Computed values

PBE+D3(BJ) run on Al2PCl2Br in P2/m, #10, +4.5% shear strain between [001] and [010] (remark: doubtful: the cell may not be fully relaxed) finished: softest optical mode frequency at q = 0 (negative if unstable) = 16.85 cm^-1
PBE run on TaAl3 in Pm-3m, #221, on the lattice of TaIr3 finished: softest optical mode frequency at q = 0 (negative if unstable) = 210.5 cm^-1